DFT results

ordered Sn0.5Si0.25Ge0.25O2 in No. 71, neutral vacancy on the oxygen sublattice (VO) (next to 1 Ge, 1 Si and 1 Sn), vs. pure elements, 24 atoms/cell; DFT (PBEsol); defect formation energy: 3.9 eV
orthorhombic platinum monosilicide in No. 62; DFT (PBEsol); lattice constant a: 5.559 Å; lattice constant b: 3.624 Å; lattice constant c: 5.910 Å; vs measured: a = 5.93 Å (oP8, on the paper's own axes)
columbium carbide in No. 216, neutral vacancy on the carbon sublattice (VC), 32-atom cell, Nb-rich growth conditions; DFT (PBE); defect formation energy: 1.5 eV
Pt2GeSi, (001) film, about 7 Å thick (on the ordered crystal's own axes), with V for the outermost Ge; DFT (PBEsol); net moment: 0.3 μB/atom